Within DFT (PBEsol), HfGe2 (space group Cmcm) (partner: Zn(0001), face: (1 3 1)) is found to have a W_ad on Zn(0001) (PBEsol) of 1.25 J/m^2, a PBEsol wetting ratio with Zn(0001) of 1.294 and a PBEsol-calculated excess energy per unit area of the interface with Zn(0001) of 0.55 J/m^2.
GaTi2C MAX phase (space group No. 194) (partner: Zn(0001)) was studied in DFT (PBEsol), where its W_ad on Zn(0001) (PBEsol) equals 2.92 J/m^2 and its PBEsol wetting ratio with Zn(0001) equals 3.016.